Calculated properties

## NbRh (P2_1/m)
HSE06 hybrid DFT results
near-Fermi-level density of states (DOS, window half-width ≈ 0.2 eV): 0.545 states/eV per atom
Fermi-surface average of v_F: 5.847 10⁵ m/s

## La2CrMoO8 (C2)
HSE06 hybrid DFT results
remark: doubtful
ΔH_f: -2.72 eV atom⁻¹

## ZrTiNbAu (P4mm)
rSCAN results
remark: doubtful: it includes the strain energy of another functional's geometry
ΔH_f: -0.28 eV atom⁻¹

## Ti6PdCd (Pm-3)
DFT (PBEsol) results
VRH Poisson's ratio: 0.329
isotropic aggregate V_P: 5.588 km/s
v_t (polycrystal): 2.822 km/s
Debye temperature (elastic): 371.9 K

## Au2Al2Se3Te (C2)
DFT (PBEsol) results
remark: without LO-TO splitting
highest-frequency Γ mode without LO–TO splitting: 358 1/cm

## Nb2CoNi3Si4 (C222)
rMS-RPBEl results
V/N: 12.8 Å³/atom

## NaTl2NbSe4 (I-42m)
PET-MAD-S 1.6 (machine-learned potential) results
K_0: 20 GPa

## Ca2Cd3Se4Te (Cm)
r2SCAN meta-GGA results
hole conductivity effective mass (directional harmonic mean): 0.575 m_e
frequency of the highest optical mode at Γ in the computed cell: 202.2 1/cm

## Ti3S2Se4 (P3m1)
r2SCAN+D3(BJ) results
lowest ω_opt(Γ) (< 0 if imaginary): 26.43 1/cm

## Zr2TaSe4Te2 (P3m1)
DFT-LDA results
remark: doubtful: it includes the strain energy of another functional's geometry
ΔH_f: -1.00 eV atom⁻¹

## Sr5CaAg4Zn2 (C2/m), at 2 GPa
SevenNet-0 (machine-learned potential) results
remark: without LO-TO splitting
highest-frequency Γ mode without LO–TO splitting: 142 1/cm

## Cd2SnGeAs4 (I-42m)
PET-MAD-S 1.6 (machine-learned potential) results
Hill shear modulus: 26.59 GPa
modulus of elasticity (Hill average): 69.07 GPa
elastic constant C11: 78.16 GPa
elastic constant C12: 45.28 GPa
elastic constant C13: 45.88 GPa
elastic constant C33: 85.43 GPa

## Pb2O3 (P21/c), +2% uniaxial strain along [100]
r2SCAN+rVV10 results
strain energy: 2.214 meV per atom
σ_uniaxial (tensile > 0): 2.299 GPa

## In2STe2 (Imm2)
r2SCAN meta-GGA results
remark: doubtful: two programs disagree under PBEsol
ρ_calc: 5.046 g/cc
cell parameter along the c axis: 6.052 Å

## Cs2TaOCl5 (I4mm)
TM results
hole conductivity effective mass (directional harmonic mean): 1.696 m_e

## LiLuOS (P4/nmm)
DFT (PBEsol) results
remark: without LO-TO splitting
highest-frequency Γ mode without LO–TO splitting: 575 1/cm

## GaAl4PAs4 (Imm2), at 6 GPa
DFT (PBEsol) results
V/N: 20.8 Å³/atom

## Au2AsPSe8 (P1)
r2SCAN+D3(BJ) results
remark: doubtful
conduction-band effective mass: 0.61 m_e

## Zn3GaAlS6 (R3m)
MACE-MPA-0 (machine-learned potential) results
remark: without LO-TO splitting
highest-frequency Γ mode without LO–TO splitting: 409 1/cm

## Ti2FeIr2PdAl2 (P-4m2), +2% biaxial strain in the (001) plane
HSE12s results
near-Fermi-level density of states (DOS, window half-width ≈ 0.2 eV): 0.397 states/eV per atom
electron spin polarization in an energy window around E_F: 18.41 %
largest atomic spin magnetic moment: 2.974 Bohr magnetons

## Ag2Sn3 (P-3m1)
DFT (PBEsol) results
remark: without LO-TO splitting
highest-frequency Γ mode without LO–TO splitting: 132 1/cm

## Ga4Al2N4SbP (Cm), +3% biaxial strain in the (100) plane
r2SCAN+SOC results
V/N: 15.3 Å³/atom

## CdHg3ZnS5 (R3m), at 1.5 GPa
r2SCAN meta-GGA results
lowest ω_opt(Γ) (< 0 if imaginary): 15.27 1/cm

## K2AgF5 (P4/mmm)
PET-MAD-S 1.6 (machine-learned potential) results
ΔH_f: -2.13 eV atom⁻¹

## Ba3Sr3Te2Se4 (C2)
r2SCAN meta-GGA results
hole conductivity effective mass (directional harmonic mean): 0.480 m_e

## Ta2Au3 (P4/nmm)
DFT (PBEsol) results
lowest ω_opt(Γ) (< 0 if imaginary): 51.27 1/cm

## YIr2Zn (R3m)
DFT (PBEsol) results
ρ_calc: 12.05 g/cc
mean distance to the closest neighbouring atom: 2.622 Å
a-axis lattice constant: 4.349 Å
cell parameter along the c axis: 13.59 Å
average Ir-site bond length (6 nearest neighbors): 2.630 Å

## Zr2SiGe (Pmn21)
HSE03 results
near-Fermi-level density of states (DOS, window half-width ≈ 0.4 eV): 0.247 states/eV per atom
energy of mixing ΔE_mix (reference states: ZrSi and ZrGe, both in space group Pnma): 8.488 meV per atom

## Fr2Tl2I3Br (Pm), -1% uniaxial strain along [001]
r2SCAN meta-GGA results
remark: without LO-TO splitting
highest-frequency Γ mode without LO–TO splitting: 72 1/cm

## Cu3VS2Te2 (Cmm2)
PET-OMAD-S (machine-learned potential) results
Hill shear modulus: 22.13 GPa
modulus of elasticity (Hill average): 56.27 GPa
VRH Poisson's ratio: 0.271
isotropic aggregate V_P: 3.618 km/s
v_t (polycrystal): 2.026 km/s
Debye temperature (elastic): 241.1 K

## YInS3 (Pnma)
DFT (PBEsol) results
⟨ε_∞⟩: 8.598
n_∞ (orientational average): 2.932

## SrNiPtZn2 (Cmcm)
DFT-LDA results
remark: doubtful
near-Fermi-level density of states (DOS, window half-width ≈ 0.2 eV): 0.337 states/eV per atom